Calculated properties

At the r2SCAN + harmonic transition-state theory level, interstitial phosphorus (P_i) diffusion in VSi2 in No. 180 (migration through the Si site with P kicking out its occupant, in the [001] direction of maximum diffusivity, 1 bar P2 atmosphere, extrapolated from infinite dilution without compound formation) (remark: not checked against measurements; one saddle of the network is mostly a move of host atoms, with an assumed prefactor; a lower path may have been missed) shows a log10 of the permeability in atoms/(m s) (100 °C) of -44.3, a log10 of the permeability in atoms/(m s) (400 °C) of -16.7 and a log10 of the permeability in atoms/(m s) (800 °C) of -3.9.
According to r2SCAN with semicore states, an In atom (bonded to 6 O at 2.16 to 2.28 Å) in amorphous In-Ga-Zn oxide (In:Ga:Zn = 10:1:1) (defect-free, quenched sample 7) (remark: such values missed their lab check, which had only other elements; a learned potential made the glass) has a quadrupole coupling C_Q of ¹¹⁵In of -140 MHz.
At the r2SCAN meta-GGA level, the Pd_N defect in Ti2CN in No. 141 (ordered alloy) shows a Bader charge of Pd of -0.96 e, a magnetic moment of Pd of 0 μB, a relaxation volume of 15.2 Å³, a shortest Pd-Ti distance of 2.37 Å, a shortest Pd-C distance of 3.03 Å and a shortest Pd-N distance of 3.05 Å.
According to r2SCAN+rVV10, the reaction SiH3(NiPr2) → SiH3* + NiPr2* (dissociative adsorption) on rutile TiO2 (110) with no adsorbates (1.15 nm² simulation cell) (remark: sensitive to the slab's thickness) has a Bader charge of the reacting Ti atom at the transition state of 2.31 e, a Bader charge of the reacting O atom at the transition state of -1.38 e, a Bader charge of the reacting Si atom at the transition state of 2.89 e and a Bader charge of the reacting N atom at the transition state of -1.25 e.
According to DFT-LDA, Ba4Ti3O10 in No. 42 (remark: the same calculation in r2SCAN+rVV10 missed its lab check; functionals disagree over twofold along one direction; the cell is polar, so this may be a frozen ferroelectric's response) has a static dielectric constant (at 0 K) of 98.
According to HSE06 hybrid DFT, the Tc_Si defect in alpha-quartz SiO2 in No. 154 (charge +1, spin 1, about C2 symmetry, nucleus: Si with 4 O at 1.59 to 1.67 Å, 3.21 Å from the atom with the most spin, mean of 2 alike) (remark: the isotropic part lacks core polarization) has an isotropic ²⁹Si hyperfine coupling a of -7.45 MHz and an axial ²⁹Si hyperfine coupling b (A∥ = a + 2b) of -1.05 MHz.
At the transition-state theory on r2SCAN+rVV10 level, the reaction Ge-S + H2S → Ge-SH + H-S of one molecule with one Ge-S bond in amorphous phase of GeS2 (one bond selected for low ETS, r = 2.14 Å, CN(attacked Ge) = 3 S, CN(leaving S) = 2 Ge, θ(Ge–S–Ge) = 100°) (remark: not checked against measurements; a learned potential made the glass; the attacked bond doesn't fully break; no tunnelling or back reaction) shows a log10 of the prefactor in s⁻¹ (including the zero-point term, 900 °C) of 13.0.
At the HISS level, an O vacancy near the interface of the (001) face of monoclinic ZrO2 on amorphous SiO2 (4.6 Å into the amorphous SiO2 from interface 2, at a site bonded to 2 Si, Fermi level at the VBM of monoclinic ZrO2, against O2 molecules) (remark: one site in one model; not converged with the cell's size; not checked against measurements) shows a formation energy (charge +2) of 0.34 eV.
At the HSE06 hybrid DFT level, an O atom (bonded to 3 In at 2.06 to 2.28 Å; 3.4 Å from the defect's centre; 5.4 Å into the amorphous In2O3 from the interface) at Al on In's site with added H (charge +1; 3.5 Å into the amorphous In2O3 from the interface) in a stack of amorphous HfO2 on an amorphous In2O3 substrate (remark: one small model of the interface; includes a wider rearrangement of the stack) shows an intrinsic-atomic-orbital (IAO) charge of O (ground state) of -0.83 e.
At the r2SCAN+rVV10 level, the band of the symmetric N-C stretch of CH3 bonded to N (3 modes per cell) at the reacting site after the step S-H* + Hf(NMe2)4 → S-Hf(NMe2)3* + HNMe2 on SH/H-terminated Ge(100)-(2×1) (one of each per dimer, all SH on the same side of the dimer row) (slab model with a cell area of 1.3 nm²) (remark: the product may have lower forms) shows a harmonic wavenumber of the band's lowest mode of 962 cm-1, a harmonic wavenumber of the band's highest mode of 979 cm-1, a harmonic wavenumber (as seen by a field normal to the surface) of 969 cm-1 and a harmonic wavenumber (as seen by a field parallel to the surface) of 964 cm-1.
At the r2SCAN meta-GGA level, the Cu_i defect in α-BeO (lowest-energy structure on the migration pathway) (remark: a rival form or path lies close; the supercell may bias an open shell's anisotropy; not checked against measurements) shows a lowest principal value of the elastic dipole (positive if it expands the crystal) (charge 0) of 20.4 eV, a middle principal value of the elastic dipole (positive if it expands the crystal) (charge 0) of 22.4 eV and a highest principal value of the elastic dipole (positive if it expands the crystal) (charge 0) of 35.3 eV.
At the level of a mean-field microkinetic model on rev-vdW-DF2 (worse than guessing on published processes), the thermal Co(EtCp)2 + HCOOH ALD process for Co on the Co(0001) surface (doses: 10 Pa for 2 s then 100 Pa for 10 s, with 5 s purges) (remark: this model missed its lab check; may miss an oxide, with no Hubbard U; the model has no sink for the precursor's carbon, so any that stays limits growth; saturation is unsure, as dense layers rebuild the surface; self-limited growth, with solid C favoured) shows a net Co growth per cycle (300 °C) of 0.76 atoms/nm².
According to HSE06 hybrid DFT, near-interfacial Cu_i defect in a SiO2/Si3N4 stack (0.5 Å into the amorphous SiO2 from interface 2, bonded to 2 N + 2 O at charge +2, bonded to 1 N + 1 O + 2 Si at charge -1) (remark: one site in one model; not converged with the cell's size; its depth differs with its charge; this method missed its lab check) has an effective correlation energy U (charge 0) of -0.51 eV.
At the DFT (PBEsol) level, beryllium-doped wurtzite ZnO (8.33% of cation sites) ((0001) film, +3% biaxial strain, Zn44Be4O48 SQS cell, homogeneous polarization switching via the h-BN-like structure) (remark: the same calculation in r2SCAN+rVV10 missed its lab check; real films switch at far lower fields) shows an intrinsic coercive field from the path's steepest slope (forward) of 18.4 MV/cm and an intrinsic coercive field from the path's steepest slope (backward) of 18.3 MV/cm.
At the r2SCAN ΔSCF level, Ti_Si–C_Si in 4H-SiC (4H polytype, charge 0, on the Si site with 4 C at 1.88 to 1.89 Å, atom: C with 4 C at 1.63 to 1.69 Å, part of the defect) (remark: such values missed their lab check) shows a core-level C 1s binding-energy shift (relative to the mean over C's sites in the perfect crystal) of 3.38 eV, an initial-state part of the C 1s shift (relative to the mean over C's sites in the perfect crystal) of 3.56 eV and a final-state (screening) part of the C 1s shift (relative to the mean over C's sites in the perfect crystal) of -0.18 eV.
According to r2SCAN+rVV10, WCl5 adsorbed on hydroxylated bixbyite In2O3(111), with 3.4 bridging OH per nm² (coverage 0.56 per nm², intact) (remark: not checked against measurements; the gap nearly closes, so it's sensitive to the cell and method; a bond of the surface opens) has an adsorption energy (negative if bound) of -3.74 eV.